Calculated properties

When a short-circuited TiN(111)/Hf₀.₅Zr₀.₅O₂(001)/TiN(111) capacitor with a polar Pca2_1 film and N-terminated electrodes (8 cation planes thick, ordered alloy, rock-salt TiN strained to fit the film, abrupt single-domain model, polarization counted from cubic fluorite, with 1 O added for each outermost cation at its top interface, polarized away from the top interface, planes counted from the interface that the polarization points away from) is calculated with r²SCAN+rVV10 (remark: not checked against measurements; an electrode reconstructed), the out-of-plane polar cation-anion offset in cation plane 7 is 0.36 Å.
When a BaTiO₃(001) thin-film capacitor (polar tetragonal P4mm phase) with O-terminated RuO₂(110) electrodes at zero bias (short circuit) (11 cation planes thick, ending in BaO, rutile RuO2 strained to fit the film, single domain, polarity named as it started, planes counted from the interface that the polarization points away from) is calculated with r²SCAN+rVV10 (remark: not checked against measurements; the film didn't stay uniform, so its phase and any polarization are only the starting ones; an interface reacted), the out-of-plane polar cation-anion offset in cation plane 7 is 0.09 Å, the out-of-plane polar cation-anion offset in cation plane 8 is 0.09 Å, the out-of-plane polar cation-anion offset in cation plane 9 is 0.12 Å, the out-of-plane polar cation-anion offset in cation plane 10 is 0.05 Å and the out-of-plane polar cation-anion offset in cation plane 11 is -0.01 Å.
We ran r²SCAN+rVV10 on ferroelectric t-KNbO₃(001) (P4mm) between (001)-oriented platinum plates with no voltage across them (16 cation planes, NbO₂/KO terminated (bottom/top), fcc Pt electrodes strained to the film, abrupt monodomain model, P pointing toward the top interface, planes counted from the interface P points away from) (remark: not checked against measurements) and found that its out-of-plane polar cation-anion offset in cation plane 7 is 0.16 Å, its out-of-plane polar cation-anion offset in cation plane 8 is 0.11 Å, its out-of-plane polar cation-anion offset in cation plane 9 is 0.16 Å, its out-of-plane polar cation-anion offset in cation plane 10 is 0.11 Å, its out-of-plane polar cation-anion offset in cation plane 11 is 0.16 Å and its out-of-plane polar cation-anion offset in cation plane 12 is 0.11 Å.
When a wurtzite Zn₀.₆₇Mg₀.₃₃O(0001) film sandwiched between two W(110) electrodes under short-circuit boundary conditions (8 cation planes thick, ordered alloy with zigzag chains of the rarer cation, bcc W strained to fit the film, single domain, planes counted from the interface that the polarization points away from) is calculated with r²SCAN+rVV10 (remark: not checked against measurements; the electrode is strained by up to 5.7%; an interface reacted), the out-of-plane polar cation-anion offset in cation plane 7 is 0.61 Å and the out-of-plane polar cation-anion offset in cation plane 8 is 0.61 Å.